Calculated properties

crystal  symmetry  case  theory  lowest optical phonon at the zone centre (negative if imaginary) [cm⁻¹]
AgCu$_{2}$Pt  I$\bar{4}$m2  -  PET-OMat-S (machine-learned potential)  124.2
Zn$_{2}$Ge$_{2}$P$_{2}$SbAs  P1  ε$_{biax}$ = +2.4% in the (001) plane, all other strains zero  r2SCAN  78.65
CdRhNiHg  F$\bar{4}$3m  -  MACE-MPA-0 (machine-learned potential)  116.2
Na2PbGeSe4  Cm  +2.25% biaxial strain in the (010) plane, other dimensions held  HSE06  39.13